Fe3Nb/amorphous SiO2 gate stack; r2SCAN with HSE06 band edges (remark: a learned potential made the glass; doubtful); hole barrier 5.348 eV
largely disordered BePt on amorphous ZrO2 with 7 O/nm² between them; r2SCAN (remark: a learned potential made the glass); work function of the parted electrode 5.272 eV
Pbam Ru5Si3(110) on P-4m2 InGaSb2(100) [zincblende (110)]; r2SCAN+rVV10 (remark: this method failed a lab check: work of separation); work of separation 2.54 J/m²
F-43m ScPtSb(110) on F-43m HfPdSn(110); r2SCAN+rVV10; work of separation 3.71 J/m²; shortest distance across 2.69 Å; interface dipole -0.21 eV
ZrB12(110) on rhombohedral LaAlO3(11-20); r2SCAN+rVV10; shortest distance across 1.44 Å; interface dipole 1.49 eV
Ca4Al6O13(100) covered by TiAlN2(001) [rock salt (100)]; r2SCAN+rVV10 with HSE06 band edges (remark: this method failed a lab check: a barrier's change between two metals on one substrate); electron barrier 0.65 eV; hole barrier 4.95 eV
LaPt2 on 4H-SiC(000-1); r2SCAN with HSE06 band edges (remark: this method failed its lab check); electron barrier 0.66 eV; hole barrier 2.47 eV
Ru2Si on AlN(10-10); r2SCAN; interface energy 2.12 J/m²
Pm-3m ZrIr3(110) on Pm-3n V3Sb(110); r2SCAN+rVV10; work of separation 7.16 J/m²; shortest distance across 2.30 Å; contact potential 0.87 eV
GaS/Sb2Te3 heterobilayer; r2SCAN+rVV10; binding energy 13.35 meV/Å²; spacing 3.612 Å; interface dipole 0.001 eV
CaMg2Sb2(0001)/Ba3Nb2O8(0001) junction; r2SCAN+rVV10 with HSE06 band edges; valence offset (film less substrate) 3.95 eV; conduction offset (film less substrate) -1.07 eV
P43212 ZnP2(001) on F-43m SiC(100); r2SCAN+rVV10; shortest distance across 1.70 Å